First-principles data

At the LDA level, Sc2Ga2AlAs5 (No. 119) shows a volume of 24 Å³/atom.
At the sX-LDA level, Ga2Si2O7 (C2/m) shows a theoretical smallest direct gap of 5.552 eV.
According to PBEsol, CsInSe (No. 63) has a lowest optical phonon at the zone centre (negative if imaginary) of 34.94 cm⁻¹.
According to PET-MAD-S 1.6 (machine-learned potential), Cd4MgTe5 (Imm2) (remark: without LO-TO splitting) has a highest zone-center phonon frequency of 253 cm-1.
At the r2SCAN+SOC level, Nb4Al3 (No. 191) shows a formation energy of -0.3 eV/atom.
At the HSE06+D3(BJ) level, Ti2Sn3S7Se3 (No. 156) (ε_[11-20] = +1.5%, uniaxial) shows a volume of 21 Å³/atom.
According to r2SCAN, TiCrNiAl (No. 216) (ε_[001] = +1.2%, uniaxial) has a volume of 14 Å³/atom.
At the PBEsol level, Ga2GeTe4 (No. 12) shows a density of states within about 0.2 eV of the Fermi level of 0.294 states/eV per atom.
According to PBEsol, Ti4PAsBiSb (No. 10) ((001) biaxial strain, ε = +3%) (remark: without LO-TO splitting) has a highest zone-center phonon frequency of 432 cm-1.
At the PBEsol+DMFT level, Ni5GeAs (No. 123) shows a theoretical band gap of 0.0 eV.
At the HSE06+D3 level, GaBrI2 (C2/m) (at 1.5 GPa) shows a theoretical smallest direct gap of 3.394 eV.
At the LDA level, CaPt3Si (I4mm) shows a volume of 17 Å³/atom.
At the BEEF-vdW level, Pt2Cu (No. 139) shows a density of states within about 0.2 eV of the Fermi level of 1.256 states/eV per atom, a mean Fermi velocity of 3.351 10⁵ m/s, a Drude plasma energy (mean over directions) of 6.269 eV, a Drude plasma energy (in the basal plane) of 6.737 eV, a Drude plasma energy (along c) of 5.207 eV and a resistivity times mean free path, ρλ (mean over directions) of 6.275 10⁻¹⁶ Ω m².
At the r2SCAN level, MoRuSi (I4mm) shows a density of states within about 0.2 eV of the Fermi level of 0.559 states/eV per atom, a mean Fermi velocity of 3.937 10⁵ m/s, a Drude plasma energy (mean over directions) of 4.777 eV, a Drude plasma energy (in the basal plane) of 5.236 eV, a Drude plasma energy (along c) of 3.692 eV and a resistivity times mean free path, ρλ (mean over directions) of 10.45 10⁻¹⁶ Ω m².
At the mBJ level, Ga4SnSb2Se (No. 121) shows a mean electron effective mass of 0.05 m_e.
At the PBEsol level, Cs2Cu2Cl2IBr (No. 38) (ε_[001] = +3%, uniaxial) shows an energy relative to the unstrained cell of 1.282 meV/atom and a uniaxial stress, positive in tension of 0.448 GPa.
According to r2SCAN+SOC, Zn2Pt5Cu (No. 139) has a volume of 14 Å³/atom.
At the r2SCAN level, SnGe3 (No. 160) shows a volume of 26 Å³/atom.
At the PBEsol level, RhPt (P4/mmm) shows a resistivity times mean free path, ρλ (along c) of 3.098 10⁻¹⁶ Ω m².
At the HSE06 level, Ga2AlBSb4 (No. 160) shows a theoretical band gap of 0.0 eV.
At the HSEsol level, PbTiF6 (Fm-3m) (on the lattice of CaTiF6) shows a theoretical smallest direct gap of 4.325 eV.
According to WC, LiZrPdAl (No. 216) has a theoretical smallest direct gap of 1.011 eV.
At the PBEsol level, Cu2In2S3Te (No. 5) (+3.6% shear deformation between [100] and [010]) (remark: without LO-TO splitting) shows a highest zone-center phonon frequency of 304 cm-1.
According to PBEsol+D3, AgIn2AsS2 (No. 119) (external pressure of 2 GPa) has a volume of 24 Å³/atom.
According to M08-HX, Sr3Sc2O5S (P4/mmm) (+2.25% biaxial strain in the (001) plane) has a theoretical smallest direct gap of 6.709 eV.
According to r2SCAN, Fe3Ga (No. 71) (ε_[010] = +2%, uniaxial) has a longest distance from Fe to its first shell of neighbours of 3.015 Å and a mean transverse strain of -0.594 %.
According to HSE06, W2GaC (No. 160) ((0001) biaxial strain, ε = -1.2%) has a theoretical band gap of 0.0 eV.
At the mBEEF level, FeCo2Pt (No. 123) shows a density of states within about 0.2 eV of the Fermi level of 0.637 states/eV per atom, a mean Fermi velocity of 4.244 10⁵ m/s, a spin polarisation near the Fermi level of -68.43 % and a largest spin moment on one atom of 3.137 μB.
According to HSE06, V5Os (No. 65) has a lowest optical phonon at the zone centre (negative if imaginary) of 188.6 cm⁻¹.
According to PBEsol, RuAuBi2O6 (No. 146) has a density of states within about 0.2 eV of the Fermi level of 0.488 states/eV per atom, a spin polarisation near the Fermi level of -3.42 % and a largest spin moment on one atom of 0.147 μB.
According to HSE06, BaRhSiO6 (No. 149) has a bulk modulus of 114 GPa.
According to r2SCAN, Mg2HfIn (No. 123) has a resistivity from phonons at 300 K (in the basal plane) of 13.77 μΩ cm, a resistivity from phonons at 300 K (along c) of 15.22 μΩ cm, an electron-phonon coupling constant λ of 0.194 and an electrons' mean free path at 300 K of 13.83 nm.